At the HSE06 level, a regular C-C bond with added NH near the interface of SiO2 on the polar faces of 4H-SiC (model 4) (1.1 Å into the 4H-SiC from interface 1, the Si face, (0001), of 4H-SiC against SiO2) (remark: one site in one model; a lower structure may be missing; the defect moves or rebonds away from this site; not checked against measurements) shows an E_bind (>0 = bound) relative to free NH•, charge 0 before and after of 3.37 eV, a binding energy (positive if bound) relative to a free NH radical (Fermi level at mid-gap of 4H-SiC) of 3.37 eV and a binding energy (positive if bound) relative to a free NH radical (Fermi level at the CBM of 4H-SiC) of 3.37 eV.
According to HSE06, a regular As-As bond with added NH near the interface of Al2O3 on As-terminated In0.5Ga0.5As(001) (in the In0.5Ga0.5As, 1.2 Å away from interface 1 with Al2O3, top (001) face, arsenic termination) (remark: one site in one model; a lower structure may be missing; includes a wider rearrangement of the stack; not checked against measurements) has an E_bind (>0 = bound) relative to free NH•, charge +1 before and after of 3.61 eV, an E_bind (>0 = bound) relative to free NH•, charge 0 before and after of 3.42 eV, a NH binding energy (positive = bound), free-radical reference, Fermi level at the top of the In0.5Ga0.5As valence band of 3.44 eV, an E_b relative to an isolated NH radical (positive if bound), E_F at midgap of In0.5Ga0.5As of 3.42 eV and a NH dissociation energy to the free NH radical, Fermi level at the conduction-band edge of In0.5Ga0.5As of 3.42 eV.
According to HSE06, an O vacancy with added NH near the interface of SiO2 on Si(001) (model 2) (within non-crystalline SiO2, 1.4 Å from interface no. 1) (remark: one site in one model; not checked against measurements) has an E_bind (>0 = bound) relative to free NH•, charge 0 before and after of 5.65 eV, a NH binding energy (positive = bound), free-radical reference, Fermi level at the top of the Si valence band of 5.65 eV, an E_b relative to an isolated NH radical (positive if bound), E_F at midgap of Si of 5.65 eV and a binding energy relative to an isolated NH radical (positive if bound), E_F at the Si conduction-band minimum of 5.65 eV.